sodium barium arsenide Na$_{4}$BaAs$_{2}$ in R-3m by SevenNet-l3i5 (machine-learned potential) → Hill shear modulus 13.53 GPa, modulus of elasticity (Hill average) 34.61 GPa, C$_{11}$ 47.59 GPa, C$_{12}$ 20.61 GPa, C$_{13}$ 15.34 GPa, C$_{33}$ 39.69 GPa
ordered In$_{0.75}$Ga$_{0.25}$As$_{0.5}$Sb$_{0.5}$ in Pmm2, ε_[010] = -0.5%, uniaxial by SCAN → calculated VBM–CBM gap 0.00 eV
magnesium platinum oxide Mg$_{2}$PtO$_{4}$ in Cmmm by DFT-PBEsol → shear sound speed (polycrystalline) 3.212 km/s, elastic Debye temperature θ$_{D}$ 476.8 K
InGeS$_{3}$ in C2/m, at 0.5 GPa by r2SCAN+D3(BJ) (remark: doubtful) → hole conductivity effective mass (directional harmonic mean) 0.814 m₀
intermetallic AgSn$_{4}$ in Ccce by hybrid DFT (HSE06) (remark: without LO-TO splitting) → highest optical phonon frequency at Γ 145 cm⁻¹
In2GeS in Pmn21 by PET-OMat-S+D3(BJ) (machine-learned potential) → E$_{form}$ -0.20 eV atom⁻¹
Mg2TaN3 in C2/c, +0.75% uniaxial strain along [010] by DFT-PBEsol → calculated minimum direct band gap 2.315 eV
intermetallic Co$_{5}$CuAg$_{6}$ in Cmmm by hybrid DFT (HSE06) → DOS near E$_{F}$ (about ±0.4 eV) 0.273 states/eV per atom, spin polarization ratio near the Fermi energy -16.12 %, largest local magnetic moment (spin contribution) 2.414 μB
intermetallic Ru$_{3}$PtPdNi$_{7}$ in Pmmm by AM05 → calculated VBM–CBM gap 0.00 eV
aluminum tin selenide Al$_{2}$SnSe in I-42d by TM → hole conductivity effective mass (directional harmonic mean) 0.498 m₀
thallium chromium fluoride TlCrF$_{6}$ in R-3, under biaxial strain of +1.5% in the (0001) plane by DFT-PBEsol → calculated VBM–CBM gap 0.47 eV
ordered Ti$_{2}$Al$_{0.5}$Ga$_{0.5}$ in Cmmm by DFT (LDA) → DOS near E$_{F}$ (about ±0.2 eV) 0.683 states/eV per atom